First-principles data

* ordered Hf0.5Ti0.5Si (P2_1/m), (100) plane strained biaxially by +1%: PBE longest Si bond length in the first coordination shell 2.854 Å, lattice strain Δd/d_0 of the (100) planes -0.522 %
* GaAlAs2 (P3m1), +2% biaxial strain in the (0001) plane: AM05 atomic volume 23.6 A^3/atom
* ordered W0.5Mo0.5S2 (P-3m1): rev-vdW-DF2 atomic volume 17.9 A^3/atom
* Na4IrO4 (I4/m), 10 GPa: PET-OMAD-S (machine-learned potential) (remark: without LO-TO splitting) highest optical phonon frequency at Γ 746 cm⁻¹
* ordered Hf0.25Ti0.75O2 (Cmmm): PBEsol atomic volume 10.8 A^3/atom
* Cs4Au6S5 (P31m), uniaxial strain ∥ [11-20]: -1%: PBEsol mean strain normal to the load axis 0.423 %
* ordered HgS0.5Te0.5 (P3m1), (0001)-plane biaxial strain: +1%, cell clamped out of plane: PBEsol elastic strain energy 1.853 meV/atom, mean in-plane stress σ_∥ (positive = tensile) 0.998 GPa
* ordered Hf0.5Zr0.5O2 (Pmmn): PBEsol calculated band-gap energy 4.17 eV
* KGdCo2O6 (P4/mmm): PBEsol total magnetic moment per atom 1.12 μB per atom
* CaGa2 (P6_3/mmc), 0.5 GPa: PBE atomic volume 21.5 A^3/atom
* Ti4Co7Si6 (Im-3m): LAK density of electronic states g(E) within roughly 0.4 eV on either side of the Fermi level 0.387 states/eV per atom
* MnFePtPd (Pmmm): PBE (remark: doubtful: the average over energy may be far from the value at the Fermi level itself, and can even change the other way) density of electronic states g(E) within roughly 0.4 eV on either side of the Fermi level 0.796 states/eV per atom
* CsCl-type TaRu: TPSS density of electronic states g(E) within roughly 0.2 eV on either side of the Fermi level 1.492 states/eV per atom, mean Fermi speed 3.327 10⁵ m/s
* ScGaO3 (R32), constrained to the InGaO3 lattice: LDA calculated direct gap E_g,dir 3.256 eV
* Sr2VSnS6 (P-3m1): PBEsol mass per unit volume 4.037 g/cc, avg. NN distance r_NN 2.580 Å, lattice constant a 6.557 Å, c-axis length 5.936 Å, avg. NN distance at the V site (6 neighbors) 2.401 Å
* PbCdS2 (R-3m): PET-MAD-S 1.6 (machine-learned potential) formation enthalpy -0.72 eV atom⁻¹
* MgHgZn2O4 (Ima2): PBEsol (remark: doubtful: the gap is so narrow that the bands may be inverted) conduction-band effective mass 0.11 mₑ
* CoNiSi4 (R-3m), uniaxial strain ∥ [0001]: -1.6%: r²SCAN density of electronic states g(E) within roughly 0.4 eV on either side of the Fermi level 0.186 states/eV per atom
* ordered Ga0.5Al0.5P (P-4m2): PBE atomic volume 20.9 A^3/atom
* Ba2CaOsO6 (Fm-3m), (111) plane strained biaxially by +0.5%: WC (remark: not the ground state) calculated band-gap energy 0.00 eV
* ordered Sn0.25Ge0.75 (P-6m2), (0001) plane strained biaxially by +1%: GFN1-xTB (tight binding) atomic volume 26.7 A^3/atom
* CrReO6 (P4mm): PET-OMat-S (machine-learned potential) (remark: doubtful: it relaxed to a cell whose proportions differ from the given one's by over 8%; without LO-TO splitting) highest optical phonon frequency at Γ 1022 cm⁻¹
* Mn3BN3 (P4/mmm): PET-OMat-S (machine-learned potential) atomic volume 9.3 A^3/atom
* Ga4N2PAs (I-42m), +1% biaxial strain in the (110) plane: r²SCAN elastic strain energy 2.403 meV/atom, mean in-plane stress σ_∥ (positive = tensile) 2.431 GPa